DFT results

crystal & system & method & remark & reaction energy (each species adsorbed separately) [eV] \\
\hline
BH$_2$OC(CF$_3$)(CHC(CF$_3$)(O))(ads) → BHOC(CF$_3$)(CHC(CF$_3$)(O))(ads) + H(ads) on Ir(111) & - & rev-vdW-DF2 & not checked against measurements; a bond is so stretched that an adsorbate may be little more than its pieces; a lower, chelated state may have been missed & -0.22 \\
surface reaction BHOC(CF$_3$)(CHC(CF$_3$)(O))(ads) → hfac(ads) + BH(ads) on Rh(100) & hfac: hexafluoroacetylacetonate & optB88-vdW//rev-vdW-DF2 & not checked against measurements & -0.27 \\